PdAgAl2 (space group P4/mmm) by r²SCAN => imaginary part of the interband dielectric function at 0.5 eV 40, imaginary part of the interband dielectric function at 0.75 eV 8.7, imaginary part of the interband dielectric function at 1 eV 4.8, imaginary part of the interband dielectric function at 1.25 eV 5.7, imaginary part of the interband dielectric function at 1.5 eV 10, imaginary part of the interband dielectric function at 2 eV 19
MnIrAl₂ (space group I4/mmm) by r²SCAN => imaginary part of the interband dielectric function at 3 eV 14, imaginary part of the interband dielectric function at 5 eV 8.3
Ca₂MgPd₅Ga₂ (space group P4/mbm) by r²SCAN => imaginary part of the interband dielectric function at 0.5 eV 70, imaginary part of the interband dielectric function at 0.75 eV 45, imaginary part of the interband dielectric function at 1 eV 40, imaginary part of the interband dielectric function at 1.25 eV 29, imaginary part of the interband dielectric function at 1.5 eV 20, imaginary part of the interband dielectric function at 2 eV 10
Mo₂SbSe₂ (space group P2₁/m) by r²SCAN => imaginary part of the interband dielectric function at 3 eV 18, imaginary part of the interband dielectric function at 5 eV 13
YRh₂Sn (space group P4/mmm) by r²SCAN => imaginary part of the interband dielectric function at 0.5 eV 34, imaginary part of the interband dielectric function at 0.75 eV 31, imaginary part of the interband dielectric function at 1 eV 23, imaginary part of the interband dielectric function at 1.25 eV 21, imaginary part of the interband dielectric function at 1.5 eV 22, imaginary part of the interband dielectric function at 2 eV 27
VW3Mo8 (space group Immm) by r²SCAN => imaginary part of the interband dielectric function at 3 eV 24, imaginary part of the interband dielectric function at 5 eV 24
La₄IrTeS₂ (space group P2/m) by r²SCAN+rVV10 => imaginary part of the interband dielectric function at 3 eV 7.8, imaginary part of the interband dielectric function at 5 eV 8.2
NiPtZn₃Sn₂ (space group P6₃/mmc) by r²SCAN => imaginary part of the interband dielectric function at 3 eV 16, imaginary part of the interband dielectric function at 5 eV 7.8